DFT results

Q: What does r2SCAN+rVV10 give for the reaction Co(C5H5)* + H2 → CoH* + CpH on Cu2O(100) with 5.6 bridging OH per nm² (a model of copper's native oxide), carrying the product of O-H* + CoCp2 → O-Co(C5H5)* + CpH (simulation cell cross-section 1.43 nm²) (remark: its electronic state is in doubt; the precursor's own reaction is doubtful)?
A: The r(Co–H) for the bond formed, product structure is 1.59 angstrom.

Q: What does r2SCAN+rVV10 give for the reaction Co(CO)2* + H2 → Co(CO)(H2)* + CO (with the co-reactant's H-H bond parted) on a-Al2O3 (7.2 OH/nm²) bearing O-Co(CO)2* formed by O-H* + CpCo(CO)2 → O-Co(CO)2* + CpH (simulation cell cross-section 1.11 nm²) (remark: one patch of a glass that a learned potential made; the slab has a lower form)?
A: The r(Co–H) for the bond formed, product structure is 1.44 angstrom.